Simulation summary

CaTiN2(100) surface (Pmmn, #59), 5.4 Å thick film | HSE06 hybrid DFT | surface energy γ 1.40 J/m2
CoPt2Ni2Si4, (11-20)-oriented film, about 8 Å thick, with ruthenium in place of the outermost cobalt | DFT (PBEsol) | work function 4.98 eV